Simulation summary

PBE run on rhombohedral Rb4Sb2Zn [R-3m] finished: density = 3.15 g/cc, energy relative to competing phases = -53 meV per atom, cohesive energy = 1.80 eV atom⁻¹
r2SCAN+rVV10 run on rhombohedral Cl7CrMn2 [R-3m] finished: density = 2.89 g/cc, energy relative to competing phases = 140 meV per atom, cohesive energy = 3.48 eV atom⁻¹
r2SCAN run on tetragonal Cl8Fe2O2Tl7 [I4/mmm] finished: density = 6.46 g/cc, cohesive energy = 3.34 eV atom⁻¹, DOS at the Fermi level = 0.079 per eV per atom
PBE run on BaNdMn2O6 [P4/mmm] finished: density = 6.81 g/cc, energy relative to competing phases = 32 meV per atom, DOS at the Fermi level = 0.10 per eV per atom